DFT results

orthorhombic YPt$_2$Cu$_6$Au$_4$ (011) surface [No. 71]; RPBE (remark: on the Au side of (011), nearest to Pt and Y); RPBE activation energy for CO$_2$ dissociation from the gas phase: 1.24 eV; RPBE transition-state energy for CO$_2$ dissociation: 1.24 eV
NiAs-type CoAs (10-10) surface, slab: large; RPBE; energy of hydrogen adsorption with the revised Perdew–Burke–Ernzerhof (RPBE) functional: -0.10 eV